1. S at the asymmetric 52.2° grain boundary (3 -4 0)/(2 -11 10) (Σ75) in CsCl-type RuAl, lowest arrangement found, 3.0 solute atoms per nm²: DFT-PBEsol (remark: not checked against measurements; the solute changed the boundary's structure; counted from an added atom in the bulk, though it's lower there on a host's site) segregation energy from an interstitial site in bulk RuAl (negative if bound) (mean per solute atom) -3.90 eV